Calculated properties

one CH4 molecule on suspended single-layer hexagonal BN containing an 16-atom vacancy of four rings fused as in pyrene, with 10 edge atoms each passivated by a single H, the relaxed defect's two sides differ, and one is called the upper, in its physisorption well on the way in from above by r²SCAN+rVV10 → maximum atomic displacement in the sheet 0.37 angstrom, total magnetization 0.00 Bohr magnetons
alpha-Bi2Se3, As at an interstitial site, chemical potentials referenced to the elemental phases by rev-vdW-DF2 with HSE06 band edges (remark: a lower state may be missing; not checked against measurements) → formation energy with the Fermi level at midgap 0.93 eV, favoured charge state with the Fermi energy at the middle of the band gap 3 e
aqueous oxidation of the Si-P bond of SiH2(OH)-PH2 (a cluster model of phosphorus-doped silicon) by H2SO5, alternative pathway (not the lowest found), stepwise oxidation, +3 explicit H2O, 1 M etchant preassociated by PBE0-D3(BJ)/SMD//B3LYP-D4 (remark: this method missed its lab check) → Gibbs free energy of activation ΔG‡ at 25 °C for the greatest climb from the reactants or any previously reached minimum 67.8 kJ/mol
[Pb(C3H4N2)(H2O)4]²⁺(aq) + C3H4N2(aq) ⇌ [Pb(C3H4N2)2(H2O)4]²⁺(aq), ligand, in any protonation state: pyrazole by ωB97M-V/C-PCM//B3LYP-D4 with no outer waters (remark: the same calculation in ωB97M-V/SMD missed its lab check) → log10 of the association constant at 25 °C 2.7
gaseous Cu(OH)(iPr-amd), name: (N,N'-diisopropylacetamidinato)(hydroxo)copper by ωB97M-V//ωB97X-D3(BJ) → nitrogen 2p content of the orbital vacated by vertical electron removal 83 %, carbon 2p content of the orbital vacated by vertical electron removal 7 %, r.m.s. radius of the orbital that loses an electron on vertical ionisation 1.9 angstrom
gaseous SiCl(NHMe), name: chloro(methylamido)silicon by G0W0@ωB97X-D3(BJ)//ωB97X-D3(BJ) (remark: not checked against measurements) → binding energy of occupied level 10 counted down from the HOMO, degenerate levels counted once 22.4 eV, binding energy of occupied level 11 counted down from the HOMO, degenerate levels counted once 24.7 eV, binding energy of occupied level 12 counted down from the HOMO, degenerate levels counted once 28.0 eV
HfZrO4 (Pc), N on O's site next to Ti on Hf's site, an ordered alloy, in its lowest form at each charge by DD-r²SCAN (remark: not checked against measurements) → relaxation volume ΔV_rel of the -1 charge state, Fermi energy at the valence band edge -1.2 Å^3, defect relaxation volume in charge state -1 at E_F = E_CBM -3.4 Å^3, biaxial strain coefficient of the formation energy ((001) plane, tensile strain positive) in charge state -1, Fermi energy at the valence-band maximum 42 meV/%, strain coefficient of the formation energy for uniaxial stress along [100], tension positive, charge state q = -1, E_F = VBM 24 meV/%
PtAl2 (Fm-3m, no. 225), Pt-site Sb, rich limits from the elemental reference phases or the onset of spontaneous vacancy formation, neglecting secondary compound phases by PBEsol on r²SCAN geometries (remark: not checked against measurements) → dissolution energy of Sb from bulk Sb (Pt-rich) 2.36 eV, dissolution energy of Sb from bulk Sb (Al-rich) -0.24 eV
Au (Fm-3m), in shear on (111) along [1-10], other stresses relaxed by DFT (r2SCAN) → separation of the neighboring gold atoms pulled apart most when sheared to 0% strain 2.917 angstrom, separation of the neighboring gold atoms pulled apart most when sheared to 1.4% strain 2.932 angstrom, separation of the neighboring gold atoms pulled apart most when sheared to 3.5% strain 2.959 angstrom, separation of the neighboring gold atoms pulled apart most when sheared to 5.2% strain 2.986 angstrom, separation of the neighboring gold atoms pulled apart most when sheared to 6.1% strain 3.002 angstrom, separation of the neighboring gold atoms pulled apart most when sheared to 7% strain 3.018 angstrom
N2O* → N2* + O* on Ru(0001) precovered with 1.3 cod nm⁻², 1.59 nm² cell, cod: 1,5-cyclooctadiene by rev-vdW-DF2 (remark: this method missed its lab check on clean surfaces' barriers; the clean surface's value is doubtful; the clean surface's cell may differ in width) → coverage-induced shift of the transition-state energy from its clean-surface value, both relative to the gas phase -0.11 eV
reaction MoH2Cp2(g) + 2/3 CH3OH(g) → Mo(s) + 10/3 CH3CCH(g) + 2/3 HCHO(g) by ωB97M-V with measured sublimation enthalpies (remark: this method missed its lab check) → ΔH_r at 298 K 4.03 eV
alpha-GaN, Ga-site Si neighboring a native N interstitial, charge +1, Cs symmetry, local vibrational mode: the 9th highest of 11, in a phonon gap by DFT (r2SCAN) (remark: its lab check passed, but had no case like this) → harmonic frequency 399 cm^-1, harmonic frequency ω with nitrogen-15 substituted for the defect's nitrogen-14 atom 399 cm^-1, ω_harm (defect ²⁸Si → ³⁰Si) 394 cm^-1
reaction Ru(Me-amd)2(CO)2* → Ru(CH3NC(CH3)NCH2)(Me-amd)(CO)2* + H* on Al-terminated RuAl(100) precovered with 4.3 C2H5 per nm², 1.61 nm² cell, Me-amd: N,N'-dimethylacetamidinate by harmonic transition-state theory on rev-vdW-DF2 (remark: this method missed its lab check on clean surfaces' barriers; may be too fast, as any rise to the separated fragments isn't counted) → log10 of the rate constant of the forward reaction in s⁻¹ at 200 °C -4.7, log10 of the rate constant of the forward reaction in s⁻¹ at 300 °C -2.3, log10 of the rate constant of the forward reaction in s⁻¹ at 400 °C -0.5, log10 of the probability of reaction per impinging gas molecule at 300 °C, provided the layer does not block it -14.8
AsO(C2H4NO2)2(OH)2⁻ (aq), trigonal bipyramidal, singlet, ligand bound by 2 amine N; ligand, in any protonation state: glycinate by B3LYP-D4/C-PCM with no outer waters → length of the O–H bond to the most positive H atom 1.025 angstrom, zero point energy E_ZP 453.2 kJ/mol, number of atoms directly bonded to the arsenic atom 5
α-quartz SiO2(10-10) with 7.6 × 10¹⁴ vicinal silanols cm⁻², etch step (*O)3SiF + HF(g) + HF(g) → (*O)2SiF2 + *OH + HF(g) (HF breaking the Si-O back bond, with a second HF as the proton's relay), periodic slab with a lateral area of 1.31 nm² by rev-vdW-DF2//r²SCAN+rVV10 (remark: not checked against measurements; a better way to the gas may need less; the reference surface relaxed to a lower form) → energy required to desorb the volatile reaction product 0.27 eV
the reaction SiHCl3* → SiHCl2* + Cl* on Si-terminated MnP-type RhSi(011) (axes b < a < c) precovered with 3.8 CH2CHCH2 per nm², 1.58 nm² cell by harmonic transition-state theory on optB88-vdW//rev-vdW-DF2 (remark: the same calculation in rev-vdW-DF2 missed its lab check on clean surfaces' barriers; the layer has a lower arrangement that the search missed; the layer rearranges into a higher form than its reference, and a lower one may exist; any barrier to entering the layer is left out; the saddle is mainly another motion than the bond's breaking; may be too fast, as any rise to the separated fragments isn't counted; further bonds break past the saddle) → log10 of the probability of reaction per impinging gas molecule at 300 °C, provided the layer does not block it -2.2
BiSbTe3 (P2/m, no. 10), Sb-site Cu, ordered structure, atoms exchanged with the bulk elements by hybrid DFT (HSE06) (remark: an unsure finite-size correction; not checked against measurements) → formation energy with the Fermi level at midgap 0.02 eV, favoured charge state with the Fermi energy at the middle of the band gap -2 e, defect formation energy at the valence band maximum (q = -2) 0.66 eV
Ni3Si (Pm-3m), L12 structure, in tension along [111], other stresses relaxed by DFT (r2SCAN) (remark: past the first instability in r2SCAN) → shortest Ni–Ni bond length at peak stress among bonds present in the unstrained crystal 2.38 angstrom, maximum Ni-Ni distance at maximum stress among pairs that are neighbors at zero strain 2.76 angstrom, minimum Ni–Si distance at maximum stress among atoms that are neighbors in the unstrained crystal 2.38 angstrom, length of the longest original Ni–Si bond at the stress maximum 2.76 angstrom
HfO2(001) (monoclinic, fluorinated, bridging F: 7.6 nm⁻²), O atom (bonded to Ru; one of 3 alike) of intact adsorbed RuO4, adsorbate coverage of 0.95 per nm² by r²SCAN ΔSCF on r²SCAN+rVV10 geometries (remark: not checked against measurements; one of several forms of this termination; the surface is metastable, as it has a lower form; less sure, as electrons probably drifted into a level that the hole pulls down) → O 1s binding energy shift relative to O bonded to Ru in gas-phase RuO4 -1.12 eV, final-state relaxation contribution to the O 1s chemical shift from oxygen bonded to ruthenium in the free RuO4 molecule -2.02 eV
amorphous ternary oxide containing indium and zinc in a mole ratio of 5 to 1, In atom (bonded to 5 O; to 6 O without the defect; 2.66 Å from the defect) at an O vacancy (charge +2; the missing O was bonded to 4 In; nearest metals In at 2.3 Å, In at 2.7 Å, In at 2.7 Å, In at 2.9 Å and In at 3.5 Å) by HSE06 on r²SCAN geometries (remark: such values missed their lab check, which had only other elements; a learned potential made the glass; includes a lasting rearrangement of the glass) → QCC C_Q for In-115 239 MHz
Ge(111), with one H on each top Ge atom, after replacing 0.8 H per nm² by Br, 1.25 nm² cell by HSE06//r²SCAN+rVV10 (remark: r2SCAN+rVV10 missed its lab check on level shifts) → valence band maximum of the slab's upper half relative to vacuum -5.00 eV, CBM of the slab's upper half vs. vacuum -3.83 eV
2H-AlN, Al-site B neighboring a N vacancy, charge +2, spin 1/2, about Cs symmetry, nucleus: N with 4 Al at 1.83 to 1.93 Å, 3.12 Å from the atom with the most spin, mean of 2 alike by DD-PBE0 on HSE06 geometries → a_iso(¹⁴N) 4.94 MHz, ¹⁴N dipolar HFCC A_dip (A∥ = A_iso + 2A_dip) 1.37 MHz, quadrupolar coupling constant C_Q for nitrogen-14 0.39 MHz, spin density integrated over the atom's Voronoi cell 0.027 electrons
rutile SnO2 (P42/mnm), Ag on Sn's site, charge 0, spin 1/2, about C2h symmetry, nucleus: Sn with 6 O at 2.05 to 2.09 Å, 3.71 Å from the atom with the most spin, mean of 2 alike by hybrid DFT (HSE06) (remark: the isotropic part lacks core polarization) → tin-119 hyperfine tensor eigenvalue with the smallest absolute value 12.0 MHz, intermediate-magnitude principal value of the ¹¹⁹Sn hyperfine tensor 14.9 MHz, principal ¹¹⁹Sn hyperfine coupling constant of largest magnitude 15.5 MHz
the gas-phase abstraction TaF5 + GeH3 → TaF4 + GeH3F by PBE0-D3(BJ)//ωB97X-D3(BJ) (remark: the same calculation in ωB97M-V missed its lab check on transition metals' reaction enthalpies; strong spin-orbit coupling is left out) → ΔH_r(T = 298 K) 48.3 kJ/mol
hydrolysis of the Si–N bond in the silicon nitride cluster model Si(NH2)2(OH)-NHSiH3 by water in aqueous solution, 1 M etchant, no further explicit water, associative path by DLPNO-CCSD(T)/CBS//B3LYP-D4 plus ωB97M-V/SMD solvation (remark: this method missed its lab check; the change with temperature is unreliable; probably overstates the barrier, as another protonated group would leave first; ωB97M-V's Si-N barriers are far below those from measured etch rates) → per-bond log10 TST rate (rate in s⁻¹) in water alone at T = 80 °C -3.1, per-bond log10 TST rate (rate in s⁻¹) in water alone at T = 160 °C -1.0
a Si dangling bond (backed by three O) with Al in place of the Si near the interface of SiO2 on the polar faces of 4H-SiC, 4.6 Å into the amorphous SiO2 from interface 1, the Si face, (0001), of 4H-SiC against SiO2 by hybrid DFT (HSE06) (remark: one site in one model; shallow levels aren't counted) → most stable charge state from the VBM to the CBM of 4H-SiC 0.00 e
TaSi2 (P6_222, no. 180), vacancy-mediated migration of La, Si sublattice, paired with V_Si, rich limits at the elemental references or the onset of spontaneous vacancy formation, other compounds not considered by PBEsol on r²SCAN geometries (remark: the same calculation in r2SCAN missed its lab check; diffusion in real samples may be far faster) → activation energy of diffusion with equilibrium vacancies, Ta-rich 1.48 eV, activation energy of diffusion with equilibrium vacancies, Si-rich 2.35 eV
Sc-doped ZnO (P63mc, 1.39% of Zn sites substituted, 5.9×10²⁰ cm⁻³), neutral dopants in a periodic supercell, undoped r2SCAN lattice parameters, without SOC by TASK on r²SCAN geometries (remark: not checked against measurements) → VBM shift upon doping, with host-core alignment -0.021 eV, Bloch character retained by the valence band edge 96 %, Sc-projected weight of the valence-band edge 0.1 %, conduction-band shift ΔE_c relative to the undoped crystal, aligned at the host cores -0.009 eV, remaining spectral weight at the bottom of the conduction band 99 %, scandium character of the conduction band edge 0.4 %
hydroxylated α-Al2O3(0001) surface with 15.3 bridging OH groups per nm², C atom (in C2H6Al; bonded to 3 H and Al; C-Al 2.02 Å) of the adsorbed product of the step O-SiMe3* + Al2Me6 → O-Al2Me5* + SiMe4 (earlier: SiMe3(NMe2) binds at O-H and loses NMe2 as HNMe2), adsorbate coverage of 0.73 per nm² by r²SCAN ΔSCF on r²SCAN+rVV10 geometries (remark: not checked against measurements; the product may have lower forms) → initial-state part of the C 1s shift (relative to C bonded to 3 H and Al in gaseous Al2Me6) -0.08 eV
(001) face of silicon (2×1 structure, rest of the surface covered with H), band of the Ge-H stretch of GeH bonded to Ge and two Si (one mode per cell) at the reacting site after the step Ge2H6(g) → Ge2H5* + H* (at the two atoms of one dimer (bare Ge and bare Ge)), lateral cell size 2.4 nm² by DFT-PBEsol (remark: the product may have lower forms) → d_avg of the bonds involved in the stretching mode 1.547 angstrom
first transition state in the aqueous cleavage of the Ge-Si bond of GeH(OH)2-SiH3 (a cluster model of SiGe) by F⁻ with NH4⁺, 3 further explicit waters, etchant at 1 mol/L, its parts already together, associative path; at this point: Ge-F forms by B3LYP-D4/C-PCM → r(Ge–Si_leaving) 2.386 angstrom, magnitude of the imaginary vibrational frequency 60 cm^-1, Ge···F distance for the bond being formed 2.724 angstrom, ∠(forming bond, bond to LG) 74 deg
Re on Ti's site in amorphous TiSi, mean over sites by DFT (r2SCAN) (remark: not checked against measurements; a learned potential made the glass; sites were chosen for an easy hop of the host's atom) → ΔE‡ for the hop into a neighboring Ti vacancy 1.30 eV